Calculations on the (001) surface plane of PtTa (space group Pmma) (14.9 Å thick layer) with DFT-PBEsol yield a density of states within about 0.2 eV of the Fermi level of 0.852 states/eV per atom. Calculations on the (101) surface plane of Au$_{3}$Ca$_{2}$Sr (space group P4/mmm) (13.8 Å thick layer) with DFT (LDA) yield a density of states within about 0.2 eV of the Fermi level of 0.674 states/eV per atom. Calculations on the (110) surface plane of ZnPdLa$_{2}$ (space group P2$_{1}$/m) (10.6 Å thick layer) with MS-PBEl yield a density of states within about 0.2 eV of the Fermi level of 1.047 states/eV per atom. Calculations on Bi$_{2}$Ti$_{2}$Sr$_{2}$OF$_{2}$ (space group I4/mmm) with BEEF-vdW yield a density of states within about 0.2 eV of the Fermi level of 0.415 states/eV per atom. With DFT (r2SCAN), we obtain for a (001) film of AuAg4 (about 10 Å thick ({100} on the underlying cubic axes), with Cu for the outermost Ag) a density of states within about 0.2 eV of the Fermi level of 0.238 states/eV per atom. Calculations on Al$_{2}$InNi$_{3}$ (space group P4/mmm) with GAM yield a density of states within about 0.2 eV of the Fermi level of 0.372 states/eV per atom. With HISS, we obtain for the (110) surface plane of Mo$_{2}$TaTi (space group P4mm) (8.9 Å thick layer) a density of states within about 0.2 eV of the Fermi level of 0.645 states/eV per atom. With hybrid DFT (HSE06), we obtain for a (110) film of Au$_{4}$ScCa (thickness ≈ 10 Å) a density of states within about 0.2 eV of the Fermi level of 0.428 states/eV per atom. With DFT (r2SCAN), we obtain for the (010) surface plane of Sn$_{3}$Ni$_{3}$Au (space group Cm) (10.0 Å thick layer) a density of states within about 0.2 eV of the Fermi level of 0.603 states/eV per atom. With DFT-PBEsol, we obtain for the (010) surface plane of AuPdCs$_{2}$O$_{4}$ (space group Amm2) (13.0 Å thick layer) a density of states within about 0.2 eV of the Fermi level of 0.726 states/eV per atom. With BLYP, we obtain for the (100) surface plane of AgBaSi (space group Immm) (6.7 Å thick layer) a density of states within about 0.2 eV of the Fermi level of 0.648 states/eV per atom. Calculations on the (100) surface plane of CuAg$_{4}$ (space group P4/nmm) (5.7 Å thick layer) with hybrid DFT (HSE06) yield a density of states within about 0.2 eV of the Fermi level of 0.255 states/eV per atom. Calculations on inverse Heusler Mn2CoGe (space group F-43m) with DFT (r2SCAN) yield a density of states within about 0.2 eV of the Fermi level of 1.178 states/eV per atom, a mean Fermi velocity of 2.435 10⁵ m/s, a spin polarisation near the Fermi level of -56.87 % and a largest spin moment on one atom of 2.968 μB. With DFT-PBEsol, we obtain for GaIn$_{4}$Te$_{3}$Se$_{2}$ (space group R$\bar{3}$m) (remark: doubtful) a density of states within about 0.2 eV of the Fermi level of 0.460 states/eV per atom. Calculations on the (11-20) surface of LaRu (space group P63/mmc) (4.9 Å film) with SOGGA yield a density of states within about 0.2 eV of the Fermi level of 0.775 states/eV per atom. Calculations on RuTiP (space group P$\bar{6}$2m) with HLE17 yield a density of states within about 0.2 eV of the Fermi level of 0.790 states/eV per atom.